Q: What does AM05 give for Hf<sub>5</sub>CN<sub>4</sub> (space group I4/m, tetragonal) (same cell size and shape as Ti<sub>5</sub>CN<sub>4</sub>)?
A: The D(E<sub>F</sub>) is 0.192 states/eV per atom.

Task: estimate the DFT-LDA result for VB (space group Fm-3m).
Answer: D(E<sub>F</sub>) 0.264 states/eV per atom and average electron speed at the Fermi level 4.369 10⁵ m/s

Task: estimate the DFT (PBEsol) result for Ru<sub>3</sub>Rh<sub>2</sub>Al<sub>5</sub> (space group P4/mmm, tetragonal) ((100) plane strained biaxially by +1%) (remark: doubtful: the k-mesh, or the interpolation on it, may be too coarse).
Answer: D(E<sub>F</sub>) 0.573 states/eV per atom

Q: What does r2SCAN meta-GGA give for Ti<sub>4</sub>In<sub>2</sub>SiO (space group P-3m1, trigonal)?
A: The D(E<sub>F</sub>) is 0.751 states/eV per atom.

Q: What does DFT (PBE) give for Sn<sub>4</sub>CuAu<sub>3</sub> (space group P-3m1, trigonal) ((0001) plane strained biaxially by -1%)?
A: The D(E<sub>F</sub>) is 0.348 states/eV per atom, the ΔE vs. the undeformed cell is 2.212 meV per atom and the average in-plane stress (tensile positive) is -1.422 GPa.

Task: estimate the DFT (PBE) result for Li<sub>2</sub>In<sub>3</sub>Sn<sub>2</sub>Pb (space group Pmmm, orthorhombic).
Answer: D(E<sub>F</sub>) 0.452 states/eV per atom

Task: estimate the DFT (PBEsol) result for niobium digermanide (space group I4/mmm, tetragonal) (starting prototype: MoSi<sub>2</sub>).
Answer: D(E<sub>F</sub>) 0.311 states/eV per atom and average electron speed at the Fermi level 7.115 10⁵ m/s

Task: estimate the DFT (PBE) result for Ti<sub>2</sub>CN (space group P4/mmm, tetragonal) (uniaxially strained by -1% along [100]).
Answer: D(E<sub>F</sub>) 0.316 states/eV per atom, average electron speed at the Fermi level 5.973 10⁵ m/s, ΔE vs. the undeformed cell 1.418 meV per atom and uniaxial stress (tension positive) -4.786 GPa

Task: estimate the DFT (PBEsol) result for ZrNbN2 (space group I41/amd).
Answer: D(E<sub>F</sub>) 0.411 states/eV per atom

Q: What does WC give for Mn<sub>3</sub>Pt (space group P6<sub>3</sub>/mmc, hexagonal) (uniaxially strained by +4.5% along [1-100])?
A: The D(E<sub>F</sub>) is 0.504 states/eV per atom.

Q: What does DFT (PBE) give for CuGaTi<sub>2</sub>O<sub>6</sub> (space group P4/mmm, tetragonal)?
A: The D(E<sub>F</sub>) is 0.622 states/eV per atom, the spin polarization around the Fermi energy is -39.17 % and the maximum spin magnetic moment on a single atom is 0.102 μB.

Q: What does PW91 give for hexagonal close-packed aluminum?
A: The D(E<sub>F</sub>) is 0.425 states/eV per atom.